Simulation summary

formula  system  method  remark  result
O–N bond scission in adsorbed NO on Mo(110) with an O precoverage of 10.7 × 10^14 cm⁻²  1.12 nm² of surface per periodic cell  r²SCAN+rVV10//rev-vdW-DF2  the same calculation in rev-vdW-DF2 missed its lab check on clean surfaces' barriers; the layer rearranges into a higher form than its reference, and a lower one may exist; the layer has a lower arrangement that the search missed; the barrier may be too high, as the path starts above the reactants' lowest state; no saddle was found on the path  maximum energy along the proposed reaction path, relative to the adsorbed reactant 0.42 eV; height of the proposed path's energy maximum above the individually adsorbed products 3.80 eV
the reaction O3* → O2* + O* on Ru(0001) precovered with 9.8 O per nm²  1.02 nm² cell  rev-vdW-DF2  this method missed its lab check on clean surfaces' barriers; an adsorbed state may be short-lived; it may split as it lands; no saddle was found on the path  maximum energy along the proposed reaction path, relative to the adsorbed reactant 0.00 eV
elementary step SiH<sub>3</sub>F* + * → SiH<sub>2</sub>F* + H* on Ir(211)  -  rev-vdW-DF2  this method missed its lab check; it probably has a faster way to split; no saddle was found on the path  maximum energy along the proposed reaction path, relative to the adsorbed reactant 0.01 eV; E<sub>max</sub>(proposed path) − E(gas-phase reactant) -0.32 eV